Computed values

tetragonal C2TiV (I41/amd), spin-orbit: if heavy / anisotropic Eliashberg theory in r²SCAN / anisotropic Eliashberg Tc (r2SCAN, with any spin-orbit correction) 4.1 K
LaSi2 (P42/mmc) / anisotropic Eliashberg theory in r²SCAN / anisotropic Eliashberg Tc (r2SCAN, with any spin-orbit correction) 3.9 K
orthorhombic Be3Ni (Immm), spin-orbit: if heavy / anisotropic Eliashberg theory in r²SCAN / anisotropic Eliashberg Tc (r2SCAN, with any spin-orbit correction) 0.2 K
orthorhombic B4MgNb (Pmma) / anisotropic Eliashberg theory in r²SCAN / anisotropic Eliashberg Tc (r2SCAN, with any spin-orbit correction) 0.0 K